DFT results

1. LiAg in Cmcm: r2SCAN density 5.752 g/cm³, cell parameter a 2.787 Å, lattice parameter b 10.36 Å, ⟨dNN⟩ (Li site, 7-fold coordination) 2.790 Å; vs expt.: LiAg (CsCl type, Pm-3m): density = 5.99 g/cm³
2. InAgB2C2 in P-3m1: PBEsol density 6.783 g/cm³, avg. NN distance rNN 1.996 Å, cell parameter a 2.811 Å, cell length c 9.597 Å, ⟨dNN⟩ (In site, 12-fold coordination) 2.963 Å
3. CoGe in P6_3/mmc: PBEsol density 6.891 g/cm³, avg. NN distance rNN 2.291 Å, cell parameter a 3.997 Å, cell length c 4.582 Å, minimum Co–neighbor distance d_min 2.291 Å; vs expt.: CoGe (Ni3Sn4 type, C2/m): density = 8.24 g/cm³ (pycnometric)
4. spinel V3O4: PBE (remark: not the ground state) density 4.792 g/cm³, avg. NN distance rNN 1.957 Å, cell parameter a 8.439 Å, mean first-shell distance ⟨R⟩ for the V site 2.024 Å
5. CuZn5O6 in P3m1: PBE density 5.501 g/cm³, avg. NN distance rNN 1.989 Å, cell parameter a 3.268 Å, cell length c 15.87 Å, ⟨dNN⟩ (Cu site, 4-fold coordination) 1.991 Å
6. Al3GaN4 in P3m1: PBEsol density 4.013 g/cm³, avg. NN distance rNN 1.903 Å, cell parameter a 3.130 Å, cell length c 10.08 Å, ⟨dNN⟩ (Al site, 4-fold coordination) 1.899 Å
7. Al3GaO6 in R-3, R-3 order with 50% unlike pairs: PBEsol density 4.625 g/cm³, avg. NN distance rNN 1.870 Å, cell parameter a 4.833 Å, cell length c 26.27 Å
8. L11 NiCu: PBE density 8.962 g/cm³, avg. NN distance rNN 2.514 Å, cell parameter a 2.514 Å, cell length c 12.42 Å, ⟨dNN⟩ (Ni site, 12-fold coordination) 2.521 Å
9. CO2 in P3_121: PBE density 3.317 g/cm³, avg. NN distance rNN 1.401 Å, cell parameter a 4.066 Å, cell length c 4.615 Å, minimum C–neighbor distance d_min 1.401 Å; vs expt.: CO2 (solid, Pa-3): density = 1.56 g/cm³ (solid)
10. BaTiS3 in P63/mmc: PBEsol density 4.251 g/cm³, avg. NN distance rNN 2.596 Å, cell parameter a 6.654 Å, cell length c 5.732 Å, ⟨dNN⟩ (Ti site, 6-fold coordination) 2.413 Å; vs expt.: a = 6.73, c = 5.829 Å (BaNiO3 type, hexagonal axes, may be orthorhombic)
11. Pb2SnHf3O9 in P4/mmm: PBEsol density 9.677 g/cm³, avg. NN distance rNN 2.223 Å, cell parameter a 4.109 Å, cell length c 12.33 Å, ⟨dNN⟩ (Hf site, 6-fold coordination) 2.054 Å
12. Sr2HfZrO6 in P4/mbm: PBEsol density 6.606 g/cm³, avg. NN distance rNN 2.177 Å, cell parameter a 5.725 Å, cell length c 8.298 Å
13. Sc3GaN4 in Pm: PBE density 4.133 g/cm³, avg. NN distance rNN 2.080 Å, cell parameter a 4.544 Å, lattice parameter b 3.622 Å, cell length c 6.363 Å, β (conventional cell) 90.02 °
14. CdI2 in R-3m: PBE+D3(BJ) density 5.702 g/cm³, avg. NN distance rNN 2.997 Å, cell parameter a 4.241 Å, cell length c 20.54 Å, ⟨dNN⟩ (I site, 3-fold coordination) 2.997 Å; vs expt.: CdI2 (α): density = 5.67 g/cm³
15. zincblende GaP: PBEsol density 4.161 g/cm³, avg. NN distance rNN 2.354 Å, cell parameter a 5.437 Å, ⟨dNN⟩ (P site, 4-fold coordination) 2.354 Å; vs expt.: density = 4.13 g/cm³ (zincblende, 300 K), a = 5.45 Å (300 K)
16. CoZrN2Cl in F222: PBEsol density 4.849 g/cm³, avg. NN distance rNN 1.985 Å, cell parameter a 5.040 Å, lattice parameter b 5.246 Å, cell length c 11.07 Å, ⟨dNN⟩ (Co site, 2-fold coordination) 1.779 Å
17. SnZnS2 in P-6m2: rev-vdW-DF2 density 3.691 g/cm³, avg. NN distance rNN 2.428 Å, cell parameter a 3.840 Å, cell length c 17.49 Å, ⟨dNN⟩ (Zn site, 3-fold coordination) 2.220 Å
18. MnNiZnSn in P4mm: PBE density 8.164 g/cm³, avg. NN distance rNN 2.621 Å, cell parameter a 3.050 Å, cell length c 6.512 Å, ⟨dNN⟩ (Mn site, 13-fold coordination) 2.873 Å
19. IrCo3GeSi3 in Pm: PBEsol density 8.861 g/cm³, avg. NN distance rNN 2.300 Å, cell parameter a 5.388 Å, lattice parameter b 2.998 Å, cell length c 6.102 Å, β (conventional cell) 90.57 °
20. RuSn2 in P4_2/mnm: PBE density 7.695 g/cm³, avg. NN distance rNN 2.623 Å, cell parameter a 6.631 Å, cell length c 3.322 Å, ⟨dNN⟩ (Sn site, 6-fold coordination) 3.050 Å
21. Hf5S2Se8 in P-3m1, P-3m1 order with 20% unlike pairs: PBE+D3(BJ) density 7.423 g/cm³, avg. NN distance rNN 2.632 Å, cell parameter a 3.694 Å, cell length c 30.07 Å
22. LuN in Fm-3m, +0.8% biaxial strain in the (001) plane: PBEsol density 11.95 g/cm³, avg. NN distance rNN 2.342 Å, shortest center-to-vertex distance in the N coordination polyhedron 2.342 Å, longest N–neighbour distance in the first coordination sphere 2.368 Å, out-of-plane strain ε⊥ for the (001) orientation -0.323 %; vs expt.: unstrained LuN (cubic, Fm-3m): density = 11.6 g/cm³ (298 K)
23. Pd2Ge in Pnma: PBE density 10.14 g/cm³, avg. NN distance rNN 2.487 Å, cell parameter a 6.523 Å, lattice parameter b 3.762 Å, cell length c 7.618 Å, ⟨dNN⟩ (Pd site, 13-fold coordination) 2.909 Å; vs expt.: Pd2Ge (Fe2P type, P-62m): density = 10.69 g/cm³ (X-ray density)
24. TiNbMo2 in P2/m: PBEsol density 8.705 g/cm³, avg. NN distance rNN 2.701 Å, cell parameter a 2.797 Å, lattice parameter b 4.378 Å, cell length c 5.252 Å, β (conventional cell) 99.26 °